Simulation summary

Formula	Symmetry	Case	Functional	Remark	Substitutional energy [eV]
NbMoAlC	P63mc	Ti substituting for Mo, 1 in 8	r2SCAN meta-GGA	-	-1.61
Ge₂N₂O	Cm, monoclinic	Se replacing Ge, 1/12 substitution	PET-OMat-S (machine-learned potential)	-	4.47
cadmium tin zinc telluride (CdSnZn₂Te₄)	I-4, tetragonal	In replacing Cd, 1/4 substitution	r2SCAN+rVV10	doubtful: it includes the strain energy of another functional's geometry	0.80
yttrium ruthenium silver carbide (Y₂RuAgC)	P4/mmm, tetragonal	Cd replacing Ag, 1/6 substitution	DFT (PBEsol)	-	-0.20
HfTaSe₃Te	P3m1, trigonal	As replacing Te, 1/4 substitution	r2SCAN+rVV10+SOC	doubtful	0.31
ordered Mg₀.₂₅Cd₀.₇₅Te	P-43m, cubic	Bi replacing Te, 1/16 substitution	DFT (PBEsol)	-	2.06
Au3Ag2Sn2	C2/m	In substituting for Ag, 1 in 8	PET-OMAD-S (machine-learned potential)	-	-0.04
calcium rhodium indium antimonide (Ca₂Rh₄InSb₃)	C222, orthorhombic	Pb replacing Sb (4-fold site), 1/9 substitution	N12	doubtful: it includes the strain energy of another functional's geometry	1.15
calcium magnesium nickel germanide (CaMgNiGe₂)	I-4m2, tetragonal	Sr replacing Ca, 1/5 substitution	DFT (PBEsol)	-	0.11
W2MoReS8	Imm2	Ta substituting for W, 1 in 4	HSE06 hybrid DFT	doubtful: it includes the strain energy of another functional's geometry	-1.20
indium gallium aluminum antimonide (In₂Ga₂Al₃Sb₇)	Imm2, orthorhombic	Zn replacing Al (site 1 of 2), 1/6 substitution	HSE06 hybrid DFT	-	0.79
titanium indium nitride (Ti₂InN)	P6₃/mmc, hexagonal	Be replacing In, 1/8 substitution	HSE06 hybrid DFT	-	0.78